First-principles data

With PBEsol (partly with r2SCAN force constants) + T-matrix and Boltzmann transport, we obtain for carbon-site tin in 4H-carborundum (space group P63mc, hexagonal) (4H, hexagonal carbon site, +2 charge state, defect density 1e20 cm⁻³, electron-phonon scattering neglected, isotropic average) (remark: the same calculation in r2SCAN missed its lab check on dopants that give free carriers; the defect's scattering is probably a little low; rough, as its electronic state depends on the k-points; the force constants are rough; sensitive to a small gap between the defect's levels) a lattice thermal conductivity at 300 K (free paths limited by boundaries to 20 nm) of 21.1 W/(m K), a lattice thermal conductivity at 300 K (free paths limited by boundaries to 100 nm) of 38.2 W/(m K) and a lattice thermal conductivity at 300 K (free paths limited by boundaries to 1000 nm) of 53.3 W/(m K).

Calculations on a zinc interstitial in diamond (carbon) (+2 charge state, 1 × 10²⁰ defects per cm³, excluding phonon scattering by free carriers) with PBEsol (partly with r2SCAN force constants) + T-matrix and Boltzmann transport (remark: the same calculation in r2SCAN missed its lab check on dopants that give free carriers; may not be converged in the phonon mesh; from a small supercell, whose images affect the defect strongly) yield a lattice thermal conductivity at 300 K (free paths limited by boundaries to 20 nm) of 54.9 W/(m K), a lattice thermal conductivity at 300 K (free paths limited by boundaries to 100 nm) of 120 W/(m K) and a lattice thermal conductivity at 300 K (free paths limited by boundaries to 1000 nm) of 185 W/(m K).

Calculations on magnesium-site potassium in magnesia (MgO) (space group Fm-3m, cubic) (-1 charge state, 1 × 10²⁰ defects per cm³, excluding phonon scattering by free carriers) with PBEsol (partly with r2SCAN force constants) + T-matrix and Boltzmann transport (remark: the same calculation in r2SCAN missed its lab check on dopants that give free carriers) yield a lattice thermal conductivity at 300 K (with only the defect's mass change) of 50.9 W/(m K).

With r2SCAN + T-matrix and Boltzmann transport, we obtain for Mn on Al's site in α-Al2O3 (space group R-3c) (charge +1, 3 unpaired electrons, no free-carrier scattering, 1e20 defects/cm³, averaged over directions) (remark: this method missed its lab check on dopants that give free carriers; the defect's scattering is probably a little low; leaves out scattering by the defect's spin or reorientation) a lattice thermal conductivity at 300 K (free paths limited by boundaries to 20 nm) of 12.4 W/(m K), a lattice thermal conductivity at 300 K (free paths limited by boundaries to 100 nm) of 20.6 W/(m K) and a lattice thermal conductivity at 300 K (free paths limited by boundaries to 1000 nm) of 30.5 W/(m K).

With PBEsol (partly with r2SCAN force constants) + T-matrix and Boltzmann transport, we obtain for gallium-site tantalum in zinc-blende gallium(III) arsenide (neutral charge state, spin moment 2 μB, defect density 1×10²⁰ cm⁻³) (remark: the same calculation in r2SCAN missed its lab check; leaves out scattering by the defect's spin or reorientation; from a small supercell, whose images affect the defect strongly) a lattice thermal conductivity at 300 K (free paths limited by boundaries to 20 nm) of 4.87 W/(m K), a lattice thermal conductivity at 300 K (free paths limited by boundaries to 100 nm) of 9.01 W/(m K) and a lattice thermal conductivity at 300 K (free paths limited by boundaries to 1000 nm) of 14.8 W/(m K).

With r2SCAN + T-matrix and Boltzmann transport, we obtain for indium-site hafnium in IGZO (ZnInGaO4) (space group R3m, rhombohedral) (ordered structure, charge state +1, phonon-carrier scattering neglected, directionally averaged) (remark: this method missed its lab check on dopants that give free carriers; the defect's scattering is probably a little low; the real, disordered material conducts heat much less well) a lattice thermal conductivity at 300 K (1e17 defects/cm³) of 24.8 W/(m K), a lattice thermal conductivity at 300 K (1e18 defects/cm³) of 24.6 W/(m K), a lattice thermal conductivity at 300 K (1e19 defects/cm³) of 24.0 W/(m K), a lattice thermal conductivity at 300 K (1e20 defects/cm³) of 21.8 W/(m K) and a lattice thermal conductivity at 300 K (1e21 defects/cm³) of 15.3 W/(m K).

Calculations on germanium-site palladium in zinc-blende Ge0.5Si0.5 (ordered structure, neutral charge state) with PBEsol (partly with r2SCAN force constants) + T-matrix and Boltzmann transport (remark: the same calculation in r2SCAN missed its lab check; rough, as it's largely extrapolated to long waves; rough, as its electronic state depends on the k-points; the real, disordered material conducts heat much less well; the force constants are rough) yield a lattice thermal conductivity at 300 K (1e21 defects/cm³) of 6.67 W/(m K).

With PBEsol (partly with r2SCAN force constants) + T-matrix and Boltzmann transport, we obtain for gallium-site lead in alpha-gallium(III) nitride (charge state +1, free-carrier scattering neglected, defect concentration 1 × 10²⁰ cm⁻³, directionally averaged) (remark: the same calculation in r2SCAN missed its lab check on dopants that give free carriers; the defect's scattering is probably a little low; from a small supercell, whose images affect the defect strongly) a lattice thermal conductivity at 300 K (with only the defect's force-constant change) of 176 W/(m K).

Calculations on Zn on B's site in cubic BAs (space group F-43m) (charge -1, no free-carrier scattering, 1e20 defects/cm³) with PBEsol (partly with r2SCAN force constants) + T-matrix and Boltzmann transport (remark: the same calculation in r2SCAN missed its lab check on dopants that give free carriers) yield a lattice thermal conductivity at 300 K (with only the defect's mass change) of 266 W/(m K) and a lattice thermal conductivity at 300 K (with only the defect's force-constant change) of 205 W/(m K).

With HSE06 (partly with r2SCAN force constants) + T-matrix and Boltzmann transport, we obtain for aluminum-site molybdenum in 2H-aluminium nitride (charge state +3, free-carrier scattering neglected, defect concentration 1 × 10²⁰ cm⁻³, directionally averaged) (remark: the same calculation in r2SCAN missed its lab check on dopants that give free carriers; the defect's scattering is probably a little low; from a small supercell, whose images affect the defect strongly) a lattice thermal conductivity at 300 K (with only the defect's force-constant change) of 200 W/(m K).

Calculations on a substitutional zinc dopant in diamond cubic elemental silicon (space group Fd-3m, cubic) (neutral charge state, spin moment 2 μB, defect density 1×10²⁰ cm⁻³) with PBEsol (partly with r2SCAN force constants) + T-matrix and Boltzmann transport (remark: the same calculation in r2SCAN missed its lab check; leaves out scattering by the defect's spin or reorientation; rough, as its electronic state depends on the k-points) yield a lattice thermal conductivity at 300 K (with only the defect's mass change) of 93.2 W/(m K) and a lattice thermal conductivity at 300 K (with only the defect's force-constant change) of 71.7 W/(m K).

With r2SCAN + T-matrix and Boltzmann transport, we obtain for Ti on In's site in zinc-blende InAs (space group F-43m) (charge +1, no free-carrier scattering, 1e20 defects/cm³) (remark: this method missed its lab check on dopants that give free carriers; the host's gap nearly or wholly closes in this functional) a lattice thermal conductivity at 300 K (with only the defect's mass change) of 20.5 W/(m K).

Calculations on gallium-site carbon in α-gallia (q = +1, C relaxed off-site, no electron–phonon scattering, defect density 1e20 cm⁻³, isotropic average) with PBEsol (partly with r2SCAN force constants) + T-matrix and Boltzmann transport (remark: the same calculation in r2SCAN missed its lab check on dopants that give free carriers) yield a lattice thermal conductivity at 300 K (with only the defect's mass change) of 14.8 W/(m K).

Calculations on tin-site yttrium in rutile stannic oxide (charge state -1, free-carrier scattering neglected, directionally averaged) with HSE06 (partly with r2SCAN force constants) + T-matrix and Boltzmann transport (remark: the same calculation in r2SCAN missed its lab check on dopants that give free carriers; the defect's scattering is probably a little low) yield a lattice thermal conductivity at 300 K (1e17 defects/cm³) of 47.7 W/(m K), a lattice thermal conductivity at 300 K (1e18 defects/cm³) of 47.6 W/(m K), a lattice thermal conductivity at 300 K (1e19 defects/cm³) of 46.8 W/(m K), a lattice thermal conductivity at 300 K (1e20 defects/cm³) of 41.1 W/(m K) and a lattice thermal conductivity at 300 K (1e21 defects/cm³) of 25.0 W/(m K).

With HSE06 (partly with r2SCAN force constants) + T-matrix and Boltzmann transport, we obtain for As on Zn's site in wurtzite ZnO (space group P63mc) (charge +1, no free-carrier scattering, 1e20 defects/cm³, averaged over directions) (remark: the same calculation in r2SCAN missed its lab check on dopants that give free carriers; the defect's scattering is probably a little low) a lattice thermal conductivity at 300 K (free paths limited by boundaries to 20 nm) of 8.02 W/(m K), a lattice thermal conductivity at 300 K (free paths limited by boundaries to 100 nm) of 12.7 W/(m K) and a lattice thermal conductivity at 300 K (free paths limited by boundaries to 1000 nm) of 18.1 W/(m K).

Calculations on hafnium-site tantalum in monoclinic hafnium dioxide (space group P21/c, monoclinic) (defects of charge +1 at 1 x 10^20 /cm^3, no scattering by free electrons or holes, axis convention c > b > a) with PBEsol (partly with r2SCAN force constants) + T-matrix and Boltzmann transport (remark: the same calculation in r2SCAN missed its lab check on dopants that give free carriers; the defect's scattering is probably a little low; the change in the bonds probably reaches beyond the atoms calculated; the host's anharmonic force constants fit less well than usual) yield a lattice thermal conductivity at 300 K (along a) of 12.8 W/(m K), a lattice thermal conductivity at 300 K (along b) of 14.8 W/(m K) and a lattice thermal conductivity at 300 K (perpendicular to a and b) of 11.1 W/(m K).

With PBEsol (partly with r2SCAN force constants) + T-matrix and Boltzmann transport, we obtain for phosphorus-site germanium in c-boron monophosphide (-1 charge state, 1 × 10²⁰ defects per cm³, excluding phonon scattering by free carriers) (remark: the same calculation in r2SCAN missed its lab check on dopants that give free carriers) a lattice thermal conductivity at 300 K (with only the defect's mass change) of 214 W/(m K) and a lattice thermal conductivity at 300 K (with only the defect's force-constant change) of 428 W/(m K).

With r2SCAN + Boltzmann transport (3- and 4-phonon and isotope scattering), we obtain for zinc-blende AlAs (space group F-43m) (remark: only informally compared with measurements) a lattice thermal conductivity at 300 K (free paths limited by boundaries to 20 nm) of 9.50 W/(m K), a lattice thermal conductivity at 300 K (free paths limited by boundaries to 100 nm) of 27.6 W/(m K) and a lattice thermal conductivity at 300 K (free paths limited by boundaries to 1000 nm) of 68.8 W/(m K).

With r2SCAN + T-matrix and Boltzmann transport, we obtain for a magnesium interstitial in c-indium sesquioxide (+2 charge state, 1 × 10²⁰ defects per cm³, excluding phonon scattering by free carriers) (remark: this method missed its lab check on dopants that give free carriers; the defect's scattering is probably a little low) a lattice thermal conductivity at 300 K (free paths limited by boundaries to 20 nm) of 3.32 W/(m K), a lattice thermal conductivity at 300 K (free paths limited by boundaries to 100 nm) of 5.38 W/(m K) and a lattice thermal conductivity at 300 K (free paths limited by boundaries to 1000 nm) of 9.11 W/(m K).

Calculations on an iron interstitial in beta-trisilicon tetranitride (charge state +1, 3 unpaired electrons, free-carrier scattering neglected, defect concentration 1 × 10²⁰ cm⁻³) with PBEsol (partly with r2SCAN force constants) + T-matrix and Boltzmann transport (remark: the same calculation in r2SCAN missed its lab check on dopants that give free carriers; the defect's scattering is probably a little low; leaves out scattering by the defect's spin or reorientation; this method makes the pure crystal's conductivity far too high) yield a lattice thermal conductivity at 300 K (perpendicular to c) of 79.0 W/(m K) and a lattice thermal conductivity at 300 K (along c) of 186 W/(m K).

With r2SCAN + T-matrix and Boltzmann transport, we obtain for phosphorus-site chlorine in cubic indium(III) phosphide (space group F-43m, cubic) (+2 charge state, 1 × 10²⁰ defects per cm³, excluding phonon scattering by free carriers) (remark: this method missed its lab check on dopants that give free carriers) a lattice thermal conductivity at 300 K (with only the defect's mass change) of 63.9 W/(m K).